Relaxed structures from a DFT study of the etch step *Ru + *O → RuO(g) (the Ru is an adatom, and takes O from the terrace) on Ru(10-10) with 1.1 O per nm² on its terrace

They can include metastable forms and reference structures, such as a clean host or a free molecule. Learned potentials proposed many of the starting structures, and made any amorphous part.

A slab (ORu65), relaxed in r2SCAN+rVV10 with the first 32 atoms held:
66
Lattice="10.788 0 0 -5.394 8.5036 0 0 0 22.5" pbc="T T F"
Ru 0 1.063 6
Ru 2.697 1.063 6
Ru 5.394 1.063 6
Ru 8.091 1.063 6
Ru -2.697 5.315 6
Ru 0 5.315 6
Ru 2.697 5.315 6
Ru 5.394 5.315 6
Ru -1.349 3.189 6.779
Ru 1.349 3.189 6.779
Ru 4.046 3.189 6.779
Ru 6.743 3.189 6.779
Ru -4.045 7.441 6.779
Ru -1.348 7.441 6.779
Ru 1.349 7.441 6.779
Ru 4.046 7.441 6.779
Ru 1.349 1.063 8.336
Ru 4.045 1.063 8.336
Ru 6.743 1.063 8.336
Ru 9.44 1.063 8.336
Ru -1.349 5.315 8.336
Ru 1.349 5.315 8.336
Ru 4.046 5.315 8.336
Ru 6.743 5.315 8.336
Ru 0 3.189 9.114
Ru 2.697 3.189 9.114
Ru 5.394 3.189 9.114
Ru 8.091 3.189 9.114
Ru -2.697 7.441 9.114
Ru 0 7.441 9.114
Ru 2.697 7.441 9.114
Ru 5.394 7.441 9.114
Ru -0.006 1.057 10.714
Ru 2.699 1.069 10.696
Ru 5.394 1.061 10.707
Ru 8.096 1.052 10.713
Ru -2.692 5.317 10.719
Ru -0.022 5.316 10.676
Ru 2.7 5.311 10.67
Ru 5.414 5.311 10.669
Ru 1.34 3.2 11.45
Ru 4.051 7.414 11.44
Ru -1.348 3.165 11.499
Ru 4.053 3.196 11.454
Ru 6.748 3.19 11.47
Ru -4.046 7.444 11.473
Ru -1.348 7.441 11.475
Ru 1.348 7.42 11.481
Ru 9.433 1.04 13.04
Ru 1.38 1.094 13.009
Ru 4.036 1.072 13.019
Ru 6.718 1.076 13.014
Ru -1.336 5.317 13.011
Ru 1.341 5.319 13.005
Ru 4.051 5.31 13.011
Ru 6.738 5.328 13.011
Ru 0.018 3.186 13.718
Ru 2.692 3.227 13.717
Ru 5.397 3.194 13.713
Ru 8.071 3.193 13.69
Ru 0.02 7.444 13.712
Ru -2.724 7.455 13.681
Ru 2.652 7.417 13.768
Ru 5.45 7.437 13.767
O 4.082 8.467 14.764
Ru 2.703 5.199 15.122

A slab (ORu65, net moment 1.4 μB), relaxed in r2SCAN+rVV10 with the first 32 atoms held:
66
Lattice="10.788 0 0 -5.394 8.5036 0 0 0 22.5" pbc="T T F"
Ru 0 1.063 6
Ru 2.697 1.063 6
Ru 5.394 1.063 6
Ru 8.091 1.063 6
Ru -2.697 5.315 6
Ru 0 5.315 6
Ru 2.697 5.315 6
Ru 5.394 5.315 6
Ru -1.349 3.189 6.779
Ru 1.349 3.189 6.779
Ru 4.046 3.189 6.779
Ru 6.743 3.189 6.779
Ru -4.045 7.441 6.779
Ru -1.348 7.441 6.779
Ru 1.349 7.441 6.779
Ru 4.046 7.441 6.779
Ru 1.349 1.063 8.336
Ru 4.045 1.063 8.336
Ru 6.743 1.063 8.336
Ru 9.44 1.063 8.336
Ru -1.349 5.315 8.336
Ru 1.349 5.315 8.336
Ru 4.046 5.315 8.336
Ru 6.743 5.315 8.336
Ru 0 3.189 9.114
Ru 2.697 3.189 9.114
Ru 5.394 3.189 9.114
Ru 8.091 3.189 9.114
Ru -2.697 7.441 9.114
Ru 0 7.441 9.114
Ru 2.697 7.441 9.114
Ru 5.394 7.441 9.114
Ru -0.006 1.057 10.71
Ru 2.696 1.071 10.695
Ru 5.395 1.061 10.702
Ru 8.095 1.052 10.711
Ru -2.694 5.316 10.715
Ru -0.021 5.316 10.675
Ru 2.697 5.311 10.671
Ru 5.409 5.312 10.671
Ru 4.05 7.416 11.442
Ru -1.349 3.167 11.495
Ru 1.336 3.199 11.45
Ru 4.055 3.195 11.454
Ru 6.745 3.189 11.468
Ru -4.048 7.442 11.471
Ru -1.349 7.441 11.471
Ru 1.347 7.423 11.479
Ru 9.434 1.043 13.035
Ru 1.381 1.088 13.001
Ru 4.04 1.07 13.014
Ru 6.717 1.073 13.005
Ru -1.339 5.319 13.006
Ru 1.336 5.319 13.009
Ru 4.057 5.311 13.015
Ru 6.734 5.328 13.008
Ru 0.018 3.197 13.721
Ru 2.696 3.21 13.71
Ru 5.39 3.194 13.713
Ru 8.073 3.203 13.696
Ru -2.722 7.446 13.685
Ru 0.019 7.443 13.713
Ru 2.658 7.432 13.768
Ru 5.444 7.442 13.765
O 4.081 8.485 14.765
Ru 2.663 5.199 15.135

A slab (ORu65), relaxed in r2SCAN+rVV10 with the first 32 atoms held:
66
Lattice="10.788 0 0 -5.394 8.5036 0 0 0 22.5" pbc="T T F"
Ru 0 1.063 6
Ru 2.697 1.063 6
Ru 5.394 1.063 6
Ru 8.091 1.063 6
Ru -2.697 5.315 6
Ru 0 5.315 6
Ru 2.697 5.315 6
Ru 5.394 5.315 6
Ru -1.349 3.189 6.779
Ru 1.349 3.189 6.779
Ru 4.046 3.189 6.779
Ru 6.743 3.189 6.779
Ru -4.045 7.441 6.779
Ru -1.348 7.441 6.779
Ru 1.349 7.441 6.779
Ru 4.046 7.441 6.779
Ru 1.349 1.063 8.336
Ru 4.045 1.063 8.336
Ru 6.743 1.063 8.336
Ru 9.44 1.063 8.336
Ru -1.349 5.315 8.336
Ru 1.349 5.315 8.336
Ru 4.046 5.315 8.336
Ru 6.743 5.315 8.336
Ru 0 3.189 9.114
Ru 2.697 3.189 9.114
Ru 5.394 3.189 9.114
Ru 8.091 3.189 9.114
Ru -2.697 7.441 9.114
Ru 0 7.441 9.114
Ru 2.697 7.441 9.114
Ru 5.394 7.441 9.114
Ru 0.009 1.067 10.693
Ru 2.697 1.067 10.705
Ru 5.384 1.066 10.693
Ru 8.091 1.054 10.697
Ru -2.697 5.306 10.712
Ru -0.019 5.32 10.677
Ru 2.697 5.317 10.669
Ru 5.413 5.32 10.677
Ru -1.335 3.174 11.474
Ru 1.339 3.195 11.456
Ru 4.055 3.195 11.456
Ru 6.729 3.174 11.473
Ru -4.044 7.442 11.475
Ru -1.35 7.442 11.475
Ru 1.334 7.444 11.476
Ru 4.06 7.444 11.476
Ru 1.325 1.072 13.017
Ru 4.069 1.072 13.017
Ru -1.351 5.308 13.004
Ru 1.346 5.317 12.997
Ru 4.048 5.317 12.998
Ru 6.745 5.308 13.004
Ru 6.767 1.042 13.068
Ru 9.414 1.041 13.069
Ru 0.051 3.234 13.727
Ru 2.697 3.199 13.709
Ru 5.343 3.234 13.727
Ru 8.091 3.204 13.685
Ru -0.027 7.427 13.722
Ru 5.42 7.426 13.722
Ru -2.697 7.462 13.674
Ru 2.697 7.348 13.752
O 8.09 1.425 14.583
Ru 2.697 5.244 15.116

A slab (ORu65, net moment 5.8 μB), relaxed in r2SCAN+rVV10 with the first 32 atoms held:
66
Lattice="10.788 0 0 -5.394 8.5036 0 0 0 22.5" pbc="T T F"
Ru 0 1.063 6
Ru 2.697 1.063 6
Ru 5.394 1.063 6
Ru 8.091 1.063 6
Ru -2.697 5.315 6
Ru 0 5.315 6
Ru 2.697 5.315 6
Ru 5.394 5.315 6
Ru -1.349 3.189 6.779
Ru 1.349 3.189 6.779
Ru 4.046 3.189 6.779
Ru 6.743 3.189 6.779
Ru -4.045 7.441 6.779
Ru -1.348 7.441 6.779
Ru 1.349 7.441 6.779
Ru 4.046 7.441 6.779
Ru 1.349 1.063 8.336
Ru 4.045 1.063 8.336
Ru 6.743 1.063 8.336
Ru 9.44 1.063 8.336
Ru -1.349 5.315 8.336
Ru 1.349 5.315 8.336
Ru 4.046 5.315 8.336
Ru 6.743 5.315 8.336
Ru 0 3.189 9.114
Ru 2.697 3.189 9.114
Ru 5.394 3.189 9.114
Ru 8.091 3.189 9.114
Ru -2.697 7.441 9.114
Ru 0 7.441 9.114
Ru 2.697 7.441 9.114
Ru 5.394 7.441 9.114
Ru 0.011 1.066 10.687
Ru 2.696 1.066 10.707
Ru 5.382 1.066 10.686
Ru 8.09 1.054 10.691
Ru -2.698 5.307 10.712
Ru -0.017 5.32 10.679
Ru 2.696 5.317 10.671
Ru 5.411 5.32 10.678
Ru -1.336 3.173 11.472
Ru 1.335 3.195 11.458
Ru 4.058 3.195 11.458
Ru 6.728 3.173 11.472
Ru -4.046 7.442 11.475
Ru -1.349 7.442 11.475
Ru 1.332 7.447 11.476
Ru 4.062 7.447 11.475
Ru 1.323 1.072 13.009
Ru 4.071 1.071 13.009
Ru -1.356 5.304 12.999
Ru 1.347 5.322 12.998
Ru 4.047 5.322 12.993
Ru 6.751 5.304 12.999
Ru 6.759 1.046 13.062
Ru 9.424 1.046 13.06
Ru 0.049 3.239 13.731
Ru 2.698 3.181 13.704
Ru 5.344 3.237 13.732
Ru 8.091 3.196 13.691
Ru -0.022 7.42 13.728
Ru 5.417 7.42 13.728
Ru -2.697 7.459 13.68
Ru 2.698 7.371 13.756
O 8.091 1.39 14.573
Ru 2.706 5.238 15.13

A slab (ORu65), relaxed in r2SCAN+rVV10 with the first 32 atoms held:
66
Lattice="10.788 0 0 -5.394 8.5036 0 0 0 22.5" pbc="T T F"
Ru 0 1.063 6
Ru 2.697 1.063 6
Ru 5.394 1.063 6
Ru 8.091 1.063 6
Ru -2.697 5.315 6
Ru 0 5.315 6
Ru 2.697 5.315 6
Ru 5.394 5.315 6
Ru -1.349 3.189 6.779
Ru 1.349 3.189 6.779
Ru 4.046 3.189 6.779
Ru 6.743 3.189 6.779
Ru -4.045 7.441 6.779
Ru -1.348 7.441 6.779
Ru 1.349 7.441 6.779
Ru 4.046 7.441 6.779
Ru 1.349 1.063 8.336
Ru 4.045 1.063 8.336
Ru 6.743 1.063 8.336
Ru 9.44 1.063 8.336
Ru -1.349 5.315 8.336
Ru 1.349 5.315 8.336
Ru 4.046 5.315 8.336
Ru 6.743 5.315 8.336
Ru 0 3.189 9.114
Ru 2.697 3.189 9.114
Ru 5.394 3.189 9.114
Ru 8.091 3.189 9.114
Ru -2.697 7.441 9.114
Ru 0 7.441 9.114
Ru 2.697 7.441 9.114
Ru 5.394 7.441 9.114
Ru 0.002 1.062 10.697
Ru 2.701 1.069 10.702
Ru 5.39 1.062 10.704
Ru 8.091 1.057 10.693
Ru -2.695 5.31 10.727
Ru -0.024 5.307 10.686
Ru 2.698 5.317 10.671
Ru 5.409 5.316 10.672
Ru -1.351 3.172 11.442
Ru 1.339 3.2 11.464
Ru 4.053 3.198 11.459
Ru 6.742 3.181 11.47
Ru -1.35 7.425 11.495
Ru 1.337 7.432 11.454
Ru 4.053 7.429 11.458
Ru -4.042 7.45 11.466
Ru 9.436 1.046 13.005
Ru 1.356 1.083 13.016
Ru 4.041 1.078 13.011
Ru 6.745 1.056 13.011
Ru -1.342 5.294 13.033
Ru 1.359 5.336 12.996
Ru 4.066 5.307 13.011
Ru 6.703 5.334 12.997
Ru 2.675 3.217 13.715
Ru 5.426 3.179 13.712
Ru 8.019 3.174 13.749
Ru -2.714 7.444 13.693
Ru 0.011 7.449 13.721
Ru 2.705 7.429 13.715
Ru 5.384 7.459 13.713
Ru 0.086 3.184 13.777
O -1.358 4.154 14.739
Ru 2.674 5.332 15.121

A slab (ORu65, net moment 0.1 μB), relaxed in r2SCAN+rVV10 with the first 32 atoms held:
66
Lattice="10.788 0 0 -5.394 8.5036 0 0 0 22.5" pbc="T T F"
Ru 0 1.063 6
Ru 2.697 1.063 6
Ru 5.394 1.063 6
Ru 8.091 1.063 6
Ru -2.697 5.315 6
Ru 0 5.315 6
Ru 2.697 5.315 6
Ru 5.394 5.315 6
Ru -1.349 3.189 6.779
Ru 1.349 3.189 6.779
Ru 4.046 3.189 6.779
Ru 6.743 3.189 6.779
Ru -4.045 7.441 6.779
Ru -1.348 7.441 6.779
Ru 1.349 7.441 6.779
Ru 4.046 7.441 6.779
Ru 1.349 1.063 8.336
Ru 4.045 1.063 8.336
Ru 6.743 1.063 8.336
Ru 9.44 1.063 8.336
Ru -1.349 5.315 8.336
Ru 1.349 5.315 8.336
Ru 4.046 5.315 8.336
Ru 6.743 5.315 8.336
Ru 0 3.189 9.114
Ru 2.697 3.189 9.114
Ru 5.394 3.189 9.114
Ru 8.091 3.189 9.114
Ru -2.697 7.441 9.114
Ru 0 7.441 9.114
Ru 2.697 7.441 9.114
Ru 5.394 7.441 9.114
Ru 0.001 1.059 10.704
Ru 2.695 1.066 10.705
Ru 5.392 1.06 10.702
Ru 8.092 1.057 10.699
Ru -2.699 5.317 10.713
Ru -0.023 5.322 10.669
Ru 2.697 5.32 10.68
Ru 5.407 5.312 10.677
Ru -1.348 3.183 11.476
Ru 1.337 3.194 11.462
Ru 4.055 3.195 11.474
Ru 6.738 3.191 11.469
Ru -4.047 7.442 11.48
Ru -1.352 7.443 11.466
Ru 1.34 7.441 11.454
Ru 4.061 7.426 11.46
Ru 4.051 1.05 13.019
Ru 9.428 1.039 13.011
Ru 1.357 1.068 13.015
Ru 6.731 1.073 12.992
Ru -1.34 5.326 13.003
Ru 1.341 5.303 12.95
Ru 4.055 5.315 13.035
Ru 6.726 5.316 13.011
Ru 0.002 3.182 13.709
Ru 2.692 3.207 13.719
Ru 5.389 3.17 13.716
Ru 8.087 3.192 13.684
Ru -2.686 7.436 13.699
Ru 5.403 7.447 13.715
Ru 0.032 7.398 13.83
Ru 2.699 7.449 13.769
Ru 2.543 5.325 15.121
O 1.394 6.998 15.267

A slab (ORu65, net moment 0.8 μB), relaxed in r2SCAN+rVV10 with the first 32 atoms held:
66
Lattice="10.788 0 0 -5.394 8.5036 0 0 0 22.5" pbc="T T F"
Ru 0 1.063 6
Ru 2.697 1.063 6
Ru 5.394 1.063 6
Ru 8.091 1.063 6
Ru -2.697 5.315 6
Ru 0 5.315 6
Ru 2.697 5.315 6
Ru 5.394 5.315 6
Ru -1.349 3.189 6.779
Ru 1.349 3.189 6.779
Ru 4.046 3.189 6.779
Ru 6.743 3.189 6.779
Ru -4.045 7.441 6.779
Ru -1.348 7.441 6.779
Ru 1.349 7.441 6.779
Ru 4.046 7.441 6.779
Ru 1.349 1.063 8.336
Ru 4.045 1.063 8.336
Ru 6.743 1.063 8.336
Ru 9.44 1.063 8.336
Ru -1.349 5.315 8.336
Ru 1.349 5.315 8.336
Ru 4.046 5.315 8.336
Ru 6.743 5.315 8.336
Ru 0 3.189 9.114
Ru 2.697 3.189 9.114
Ru 5.394 3.189 9.114
Ru 8.091 3.189 9.114
Ru -2.697 7.441 9.114
Ru 0 7.441 9.114
Ru 2.697 7.441 9.114
Ru 5.394 7.441 9.114
Ru 0 1.063 10.702
Ru 2.697 1.067 10.699
Ru 5.394 1.063 10.702
Ru 8.091 1.06 10.699
Ru -2.697 5.315 10.718
Ru -0.02 5.314 10.664
Ru 2.697 5.315 10.69
Ru 5.414 5.314 10.663
Ru -1.349 3.185 11.476
Ru 1.346 3.205 11.473
Ru 4.048 3.205 11.473
Ru 6.742 3.185 11.477
Ru -4.046 7.445 11.477
Ru -1.349 7.445 11.476
Ru 1.346 7.425 11.473
Ru 4.048 7.425 11.473
Ru 1.353 1.075 13.007
Ru 4.04 1.075 13.007
Ru 6.748 1.051 13.007
Ru 9.434 1.052 13.007
Ru -1.341 5.315 13.004
Ru 1.299 5.315 13.027
Ru 4.096 5.315 13.025
Ru 6.735 5.315 13.005
Ru -0.005 3.176 13.716
Ru 2.697 3.201 13.716
Ru 5.4 3.175 13.717
Ru 8.091 3.19 13.692
Ru -2.698 7.44 13.692
Ru 2.697 7.429 13.717
Ru -0.005 7.452 13.716
Ru 5.401 7.453 13.717
Ru 2.698 5.315 15.136
O 2.698 5.312 16.809

A slab (ORu65, net moment 1.3 μB), relaxed in r2SCAN+rVV10 with the first 32 atoms held:
66
Lattice="10.788 0 0 -5.394 8.5036 0 0 0 22.5" pbc="T T F"
Ru 0 1.063 6
Ru 2.697 1.063 6
Ru 5.394 1.063 6
Ru 8.091 1.063 6
Ru -2.697 5.315 6
Ru 0 5.315 6
Ru 2.697 5.315 6
Ru 5.394 5.315 6
Ru -1.349 3.189 6.779
Ru 1.349 3.189 6.779
Ru 4.046 3.189 6.779
Ru 6.743 3.189 6.779
Ru -4.045 7.441 6.779
Ru -1.348 7.441 6.779
Ru 1.349 7.441 6.779
Ru 4.046 7.441 6.779
Ru 1.349 1.063 8.336
Ru 4.045 1.063 8.336
Ru 6.743 1.063 8.336
Ru 9.44 1.063 8.336
Ru -1.349 5.315 8.336
Ru 1.349 5.315 8.336
Ru 4.046 5.315 8.336
Ru 6.743 5.315 8.336
Ru 0 3.189 9.114
Ru 2.697 3.189 9.114
Ru 5.394 3.189 9.114
Ru 8.091 3.189 9.114
Ru -2.697 7.441 9.114
Ru 0 7.441 9.114
Ru 2.697 7.441 9.114
Ru 5.394 7.441 9.114
Ru 0.003 1.066 10.703
Ru 2.694 1.067 10.706
Ru 5.396 1.066 10.705
Ru 8.088 1.066 10.704
Ru -2.693 5.312 10.709
Ru -0.003 5.312 10.71
Ru 2.675 5.314 10.662
Ru 5.416 5.313 10.662
Ru 4.046 7.454 11.449
Ru -1.348 3.179 11.481
Ru 1.335 3.182 11.459
Ru 4.045 3.185 11.453
Ru 6.754 3.182 11.459
Ru -4.039 7.443 11.468
Ru -1.349 7.441 11.479
Ru 1.34 7.444 11.469
Ru 4.043 5.325 12.837
Ru 9.443 1.038 13.022
Ru 1.361 1.076 13.031
Ru 4.046 1.058 13.002
Ru 6.729 1.077 13.03
Ru -1.348 5.302 13.017
Ru 1.334 5.301 13.016
Ru 6.758 5.301 13.013
Ru -0.003 3.173 13.703
Ru 8.094 3.176 13.7
Ru 2.735 7.398 13.739
Ru 5.352 7.39 13.747
Ru -2.69 7.45 13.692
Ru -0.006 7.451 13.693
Ru 2.704 3.264 13.828
Ru 5.387 3.266 13.83
Ru 4.027 5.425 15.167
O 4.043 3.411 15.312
